At the HISS level, BaSrMg$_{4}$Ag$_{6}$ (P6/mmm) (+3% equibiaxial strain in (10$\bar{1}$0)) shows a calculated band gap of 0.00 eV. According to PBEsol+D3(BJ), Rb$_{2}$TeF$_{4}$Br$_{2}$ (I4/mmm) has a calculated band gap of 2.32 eV. According to N12-SX, SrO$_{4}$Br$_{2}$ (Ccce) (in the unit cell of SrO$_{4}$Cl$_{2}$) has a calculated band gap of 3.40 eV. At the LDA level, SnGe$_{8}$Pb$_{3}$ (Pmm2) (at 1.5 GPa) shows a calculated band gap of 0.00 eV.